Calculations on Na2ZrCl6 in R-3 with rVV10 (remark: doubtful) yield a m_e* of 3.32 m0. With BLYP, we obtain for RbCdIrI2Br2Cl2 in P1 a m_e* of 2.00 m0. With BLYP, we obtain for In3Al4Sb7 in R3m a m_e* of 0.03 m0. Calculations on LiYPdGe in F-43m with BEEF-vdW yield a m_e* of 0.36 m0. Calculations on CaMgSe2 in R-3m with LMBJ yield a m_e* of 0.49 m0. With DFT (LDA), we obtain for Ca4SeSF4 in C2/m a m_e* of 0.54 m0. With MS0, we obtain for BaAg2F8 in I422 (remark: doubtful) a m_e* of 4.39 m0. Calculations on Hf2PtSe6 in R-3 with r²SCAN+D3(BJ)+SOC (remark: doubtful) yield a m_e* of 1.02 m0. Calculations on AlB4P4Sb in I-4 with DFT-PBEsol yield a m_e* of 0.34 m0. Calculations on ordered In0.25Ga0.75Sb in R3m with DFT-HSE06 yield a m_e* of 0.03 m0. With MGGAC, we obtain for Li2ThSnSe4 in P2/m a m_e* of 0.80 m0. Calculations on InSiTe2S in C2 with HSE06+D3(BJ) yield a m_e* of 0.32 m0. Calculations on SrCdSn2O6 in R3 with WC yield a m_e* of 0.23 m0. Calculations on Na2ScBiS4 in P2/m with DFT-HSE06 yield a m_e* of 0.85 m0. Calculations on CdHgZn2S4 in P-42m with DFT-PBEsol yield a m_e* of 0.11 m0. Calculations on LuTaSe4 in P2/c with rev-vdW-DF2 yield a m_e* of 1.34 m0.